Simulation summary

When the oxygen vacancy near the interface between Al<sub>2</sub>O<sub>3</sub> and In-terminated InP(001) (0.1 Å into the amorphous Al2O3 from interface 1, the upper cation-terminated (001) face of InP against Al2O3, total charge +2, reaction: H in the O vacancy + H on a nearby anion → the vacancy + H2) is calculated with r2SCAN meta-GGA (remark: one path at one site in one model; not checked against measurements), the reverse barrier is 0.85 eV.
We ran HSE06-D3(BJ)//r2SCAN+rVV10 on the etch step (*N)2SiF2 + HF(g) + HF(g) → (*N)SiF3 + *NH + HF(g) (HF breaking the Si-N back bond, with a second HF as the proton's relay; once the site has reacted with 1 HF; the site also has a dative bond to *NH2) on β-Si<sub>3</sub>N<sub>4</sub>(0001) with 6.0 × 10¹⁴ F/cm² and 6.0 × 10¹⁴ NH/cm² (computational cell spanning 1.50 nm² in the surface plane) (remark: r2SCAN+rVV10 missed its lab check on barriers; a higher saddle may lie on the way; a lower path may exist; other bonds change too) and found that its reverse activation energy relative to the adsorbed products is 2.41 eV.
When the etch step (*Ge)GeCl3 → *GeCl + GeCl2(g) (GeCl2 leaving; once the site has reacted with 2 HCl) on Si<sub>0.5</sub>Ge<sub>0.5</sub>(100)-2×1 with one Cl saturating the dangling bond of each dimer atom (Ge with initial-state bonds to Cl at 2.15, 2.15 and 2.16 Å and to Ge at 2.49 Å, 2.15 Å and 2.49 Å bonds cleaving, in a 1.22 nm² cell) is calculated with HSE06-D3(BJ)//r2SCAN+rVV10 with a ωB97M-V cluster correction (remark: r2SCAN+rVV10 missed its lab check on barriers; includes the strain of a crowded layer; may include the relief of strain in an etched pit; one random arrangement of the alloy), the reverse activation energy relative to the adsorbed products is 1.08 eV.
We ran RPBE//r2SCAN+rVV10 on the ligand transfer F* + AlCl(CH3)2 → Cl* + AlF(CH3)2, which hands Cl to a top Al atom (originally bonded to 3 O and 3 F; already with 2 Cl in place of as many F) on fluorinated α-Al2O3(0001), with 15.3 F per nm² (1.37 nm² cell) (remark: r2SCAN+rVV10 missed its lab check on barriers; a lower path may exist; a surface atom is also pulled from its site) and found that its reverse activation energy from the adsorbed products is 2.55 eV.
When the reaction Cl* + SiMe3* → SiMe3Cl (ligand's removal by a reducing agent's fragment; following SiMe3Cl → SiMe3* + Cl*; the grafted Si is bonded to three Ta of the surface) on bare Ta(110) facet (cell cross-section 1.23 nm² parallel to the surface) is calculated with rev-vdW-DF2//r2SCAN+rVV10 (remark: not checked against measurements; its electronic state is in doubt), the reverse activation energy from the adsorbed products is 0.13 eV.
We ran HSE06-D3(BJ)//r2SCAN+rVV10 with a ωB97M-V cluster correction on the etch step (*Si)2(*SiH)SiBr + Br2(g) → (*Si)2SiBr2 + *SiHBr (Br2 breaking the Si-Si dimer bond) on dimerized Si(100)-(2×1) with one terminal Si-H bond per dimer atom (computational cell spanning 1.18 nm² in the surface plane) (remark: r2SCAN+rVV10 missed its lab check on barriers; a lower path may exist; for an etchant aimed at that atom, though a free one may go elsewhere; the molecule's second half may instead land elsewhere or escape) and found that its reverse barrier is 3.11 eV.
We ran rev-vdW-DF2//r2SCAN+rVV10 on the etch step *AlCl + Cl2(g) → *AlCl-Cl + Cl (on 1 Al), where Cl is shared with Al (Cl2 splitting its Cl-Cl bond; once the site has reacted with 1 Cl2) on bare (10-10)-oriented AlN substrate (computational cell spanning 0.93 nm² in the surface plane) (remark: not checked against measurements; a higher saddle may lie on the way; a lower path may exist; a spin crossing wasn't calculated; the product is barely a minimum; the saddle covers only a later part of the step; the saddle covers only part of the step) and found that its reverse barrier is 0.03 eV.
When a Si dangling bond (three O back bonds) near the SiO<sub>2</sub>/Si(001) interface (model 2) (2.6 Å into the amorphous SiO2 from interface 1, total charge 0, reaction: Si• + H2O → Si-OH + H) is calculated with r2SCAN+rVV10 (remark: one path at one site in one model; the bonds that change differ from those named; the products have a lower arrangement; not checked against measurements), the reverse barrier is 0.83 eV.